Calculated properties

r²SCAN gives orthorhombic LaTiO3 (uniaxial strain ∥ [001]: +0.8%) a computed E_gap of 0.00 eV. In the lab, unstrained LaTiO3 (orthorhombic perovskite, Pnma) shows a band gap of 0.2 eV (Mott gap).

LDA predicts that Ba3NbFe2S9 [P-3m1] (remark: doubtful: it includes the strain energy of another functional's geometry) has a formation enthalpy of -1.22 eV per atom.